Computed values

With SOGGA, we obtain for Ti$_3$AuIn$_2$ (P4/mmm) an E$_f$ of -0.30 eV per atom. Calculations on GaB3P2Sb2 (Amm2) with PET-OMAD-S (machine-learned potential) yield an E$_f$ of 0.14 eV per atom. Calculations on pyrite-type PtP2 (Pa-3) with DFT (PBEsol) yield an E$_f$ of -0.78 eV per atom. Calculations on Ca$_2$TcO$_4$ (I4/mmm) with RPA@r2SCAN yield an E$_f$ of -2.44 eV per atom.